Zn3SSe2 (No. 156)
functional: PBEsol
harmonic mean of the directional hole effective masses: 0.259 m_0